First-principles data

Substitutional lithium on the cadmium site (Li_Cd) in cubic CdHg3Te4 (space group P-43m) (substitution level 1/4) was studied in DFT (PBEsol), where its computed gap between filled and empty levels equals 0.000 eV. SnMoS4 (space group P-6m2) was studied in PBE+D3(BJ), where its computed gap between filled and empty levels equals 0.123 eV. Within rVV10, trigonal Sn3PtSe8 (space group P-3m1) is found to have a computed gap between filled and empty levels of 0.000 eV. Within r2SCAN0, substitutional vanadium on the mercury site (next to 4 Te) in trigonal Hg3STe2 (space group P3m1) (substitution level 1/12) (remark: doubtful: the moment doesn't fit the electron count, so bands are partly filled on this k-mesh) is found to have a computed gap between filled and empty levels of 0.000 eV, a net spin moment of the cell of 2.5 μB and a largest spin moment on one atom of 2.451 μB.